Simulation summary

Compound; Space group; Theory; Remark; Result
Y2C3N6; C2/m; HSE06; doubtful: it includes the strain energy of another functional's geometry; formation enthalpy -0.9 eV atom⁻¹
LaMn2Sn2; I4/mmm; MS-PBEl; not the ground state; "average DOS within approximately ±0.2 eV of the Fermi level 0.704 states/eV per atom; spin polarization near the Fermi level -55.69 %; maximum local spin moment 3.786 μB"